Formula	Symmetry	Case	Theory	Remark	A_iso(²⁹Si) [MHz]	²⁹Si dipolar hyperfine coupling T (A∥ = a_iso + 2T) [MHz]
diamond cubic Si	Fd-3m	In on Si's site next to a vacancy of Si, charge -2, spin 1/2, about C2h symmetry, nucleus: Si with 4 Si at 2.35 to 2.37 Å, 2.35 Å from the atom with the most spin, mean of 4 alike	r2SCAN on HSE06 geometries	the isotropic part lacks core polarization	-0.20	-2.20
α-quartz silicon(IV) oxide	-	Mg-for-Si substitution, charge -1, spin 1/2, about C1 symmetry, nucleus: Si with 4 O at 1.57 to 1.64 Å, 3.99 Å from the atom with the most spin	DD-PBE0 on HSE06 geometries	HSE06, which gave the structure, may spread the hole too far; the isotropic part lacks core polarization	1.65	-0.50
4H-SiC	P63mc	B on Si's site next to interstitial O, 4H polytype, charge 0, spin 1/2, on the hexagonal site of Si, about C1 symmetry, nucleus: Si with 4 C at 1.87 to 1.89 Å, 4.52 Å from the atom with the most spin	r2SCAN on HSE06 geometries	the isotropic part lacks core polarization	-11.6	-1.69
β-trisilicon tetranitride	P63/m, #176	complex formed by a B-for-Si substitution and a vacant N site, charge +1, spin 1/2, on the N site with 3 Si at a mean 1.73 Å, about Cs symmetry, nucleus: Si with 4 N at 1.72 to 1.75 Å, 2.98 Å from the atom with the most spin, mean of 2 alike	r2SCAN on HSE06 geometries	this charge is never the stable one; the isotropic part lacks core polarization	-7.99	-0.50